Calculated properties

| Compound | Symmetry | Case | Method | Remark | Result |
|---|---|---|---|---|---|
| zinc-blende ZnS | F-43m | Pt_Zn defect, Δμi = 0 for all elements, relative to the elemental phases | hybrid DFT (HSE06) | a hybrid suits this metal reservoir poorly; not checked against measurements | defect formation enthalpy with the Fermi energy at midgap 3.07 eV; favoured charge state with the Fermi energy at the middle of the band gap 0.00 e; ΔEf(q = +1) with the Fermi energy at the VBM 2.29 eV; ΔEf(q = 0) with the Fermi energy at the VBM 3.07 eV; ΔEf(q = -1) with the Fermi energy at the VBM 5.02 eV; ΔEf(q = -2) with the Fermi energy at the VBM 7.94 eV |
| α-cristobalite SiO2(101) with 4.9 single silanols per nm² | - | reaction Ta-O-H* + ZnEt2 → Ta-O-ZnEt* + C2H6 (next cycle's ligand exchange; following O-H* + TaCl5 → O-TaCl4* + HCl and then O-TaCl4* + H2O → O-TaCl3(OH)* + HCl and then O-TaCl3(OH)* + H2O → O-TaCl2(OH)2* + HCl and then O-TaCl2(OH)2* + H2O → O-TaCl(OH)3* + HCl and then O-TaCl(OH)3* + H2O → O-Ta(OH)4* + HCl; the grafted Ta is bonded to one O and one OH of the surface), 1.63 nm² cell | r²SCAN+rVV10 | - | final-state Zn–O bond length (new bond) 2.05 Å |
| Be-doped wurtzite Zn0.67Mg0.33O with Be on 4.17% of cation sites | - | stress-free, one Zn30Mg16Be2O48 SQS, homogeneous ferroelectric reversal along the path through the layered-hexagonal nonpolar reference | r²SCAN+rVV10 | this method missed its lab check; real films switch at far lower fields | Ec,int from the path's maximum slope, forward direction 13.4 MV/cm; theoretical intrinsic coercivity from the steepest slope of the polarization-reversal path, backward 13.0 MV/cm |
| 2×1-reconstructed Si(001) surface with its top layer of Ge, otherwise clean | - | reaction CH2CH(CH3)2* → H* + CH2C(CH3)2(g) (β-hydride elimination; the group's β H atom goes to a surface Ge atom that is two bonds from its site) at the two atoms of one dimer (Ge-CH2CH(CH3)2 and Ge-H), simulation cell of area 2.36 nm² | rev-vdW-DF2//r²SCAN+rVV10 | not checked against measurements; a state with two lone dangling bonds may have a lower, spin-polarized form | Ea 1.32 eV; reverse activation energy relative to the adsorbed products 0.51 eV; overall energy barrier including desorption (largest rise from any state to a subsequent one) 1.87 eV |
| nickel disilicide | Fm-3m | Ag dissolved, chemical-potential range limited by precipitation of the pure elements or by vacancies forming spontaneously, without other compounds as competing phases | optB86b-vdW on r²SCAN geometries | not checked against measurements | equilibrium activation energy for diffusion by the interstitial mechanism, relative to its most stable site (Ni-rich limit) 5.02 eV; equilibrium activation energy for diffusion by the interstitial mechanism, relative to its most stable site (Si-rich limit) 4.52 eV |
| aqueous cleavage of the Si-O bond of Si(OH)2-O in the ring Si(OH)2O(SiH2O)4 (a cluster model of SiO2) by HF2⁻ | - | with 3 extra explicit water molecules and 1 M etchant, via an associative route | ωB97M-V/C-PCM//B3LYP-D4 | this method missed its lab check; rough, as its top isn't a saddle | ΔG‡(25 °C, largest rise from reactants or any earlier minimum) 42.8 kJ/mol; base-10 logarithm of the per-bond Eyring rate in s⁻¹ at 25 °C and an etchant concentration of 1 mol L⁻¹ 5.3 |
| amorphous oxide of In and Ga in the atomic ratio 1:2 | - | O atom (neighbours Ga at 1.86 Å (which has 4 O), Ga at 1.88 Å (4 O), In at 2.10 Å (6 O); 2.23 Å from the defect) at an O vacancy (charge 0; the missing O was bonded to 3 In and 1 Ga; nearest metals In at 1.7 Å, Ga at 2.1 Å, In at 2.3 Å, In at 2.4 Å and Ga at 3.0 Å) | HSE06 ΔSCF on r²SCAN geometries | not checked against measurements; a learned potential made the glass | O 1s core-level shift (CLS) from the mean O binding energy in the pristine film 0.63 eV |
| anatase titania | - | N_O defect, total magnetization (μB): 1 for q = 0, 0 for q = -1 | HISS | one charge is never the lowest (negative U); the host also self-traps holes; such values missed their lab check | full width at half maximum of the emission band at 0 K for hole capture at charge -1 0.68 eV |
| α-gallium(III) nitride | - | (Al_Ga–N_i) defect complex, C1 geometry, q = 0 | DFT (r2SCAN) | - | bond length r(N–N) in the defect center 1.367 Å; average distance between the defect Al atom and 4 neighboring N atoms 1.884 Å; net integrated spin magnetization 1 μB |
| α-aluminum oxide | R-3c | Pd_Al defect, charge 0, spin 1/2, about C1 symmetry, nucleus: O with 3 Al at 1.80 to 1.92 Å and 1 Pd at 2.10 Å, 2.1 Å from the atom with the most spin | hybrid DFT (HSE06) | - | isotropic hyperfine parameter a for ¹⁷O -81.2 MHz; anisotropic ¹⁷O hyperfine coupling constant b (A∥ = a + 2b) -24.0 MHz; quadrupolar coupling constant χ of oxygen-17 2.53 MHz; EFG asymmetry (Vxx − Vyy)/Vzz 0.59; Voronoi spin population of the atom 0.135 electrons; s-orbital spin population in the atom's PAW sphere 0.010 electrons |
| the reaction N2H4* + F* → NH2NH* + HF* on Ir(211) precovered with 12.8 F per nm² | - | 1.09 nm² cell | optB88-vdW//rev-vdW-DF2 | the same calculation in rev-vdW-DF2 missed its lab check on clean surfaces' barriers; the layer rearranges into a higher form than its reference, and a lower one may exist; it binds differently on the clean surface | ΔETS relative to the clean surface (gas-phase reference for both) 0.22 eV |
| gas-phase ligand exchange Rh(acac)(cod) + Al(CH3)2Cl → Rh(cod)Cl + Al(acac)(CH3)2 | - | acac: acetylacetonate, cod: 1,5-cyclooctadiene | r²SCAN-D4//ωB97X-D3(BJ) | not checked against measurements | enthalpy of the singlet transition state for step 2 of 2 relative to the separated reactants at 298 K -73.9 kJ/mol |